Calculated properties

formula, symmetry, case, functional, remark, result
SnS/GaS van der Waals heterostructure, -, -, r2SCAN+rVV10 with HSE06 band edges, -, electron barrier from GaS into SnS 0.566 eV
R-3m Sb2Te2Se(0001) deposited on R-3m RbSmSe2(0001), -, -, r2SCAN+rVV10, -, separation work 0.273 J/m2; shortest distance across the interface 3.79 Å; interface dipole Δ 2.37 eV
P6422 TaSi2(10-10) on I4/mmm TiH2(101), -, -, r2SCAN+rVV10, -, separation work 2.30 J/m2; shortest distance across the interface 1.85 Å; work function of TaSi2 minus that of TiH2 -0.323 eV
"P-3m1 MgO2H2(0001) deposited on F-43m GaN(110), lattice match 3", -, -, r2SCAN+rVV10, -, separation work 0.835 J/m2; shortest distance across the interface 1.52 Å; interface dipole Δ -3.10 eV
R-3m NiCl2(0001) on Fm-3m CaF2(111), -, -, r2SCAN+rVV10 with HSE06 band edges, -, hole barrier from NiCl2 into CaF2 1.48 eV; electron barrier from CaF2 into NiCl2 -3.77 eV
Fm-3m CaF2(110) deposited on Pm-3m LaAlO3(110), -, -, r2SCAN+rVV10, -, separation work 1.18 J/m2; shortest distance across the interface 2.22 Å; interface dipole Δ -1.47 eV
Fm-3m RbF(100)/Fm-3m LiF(100) junction, -, -, r2SCAN+rVV10 with HSE06 band edges, -, hole barrier from RbF into LiF 0.755 eV; electron barrier from LiF into RbF -3.35 eV
"Fm-3m Na2S(111) on F-43m CdTe(111)B, fit 2", -, -, r2SCAN+rVV10 with HSE06 band edges, -, hole barrier from Na2S into CdTe -1.41 eV; electron barrier from CdTe into Na2S 0.883 eV
P4/nmm LaOCl(001) deposited on P42/mnm TiO2(100), -, -, r2SCAN+rVV10, -, separation work 0.188 J/m2; shortest distance across the interface 2.90 Å; interface dipole Δ -0.118 eV
Ta3W2SiB2, "I4cm, no. 108", partner: Cu(001), DFT (r2SCAN), -, r2SCAN work of adhesion to Cu(001) 3.35 J/m2; r2SCAN wetting ratio with Cu(001) 0.96
P63/mmc Ti2GaN(10-10)/P63mc AlN(10-10) interface, -, -, r2SCAN+rVV10 with HSE06 band edges, this method failed a lab check: a barrier's change between two metals on one substrate, electron Schottky barrier 2.61 eV; hole Schottky barrier 3.04 eV
TlS, "Fm-3m, no. 225", (331) surface, DFT (r2SCAN), -, surface energy 0.17 J/m2